{"formula": "TaWN2", "sg": "P-6m2", "case": "O substituting for N, 25% O", "xc": "LAK", "density of states within about 0.4 eV of the Fermi level [states/eV per atom]": 0.280}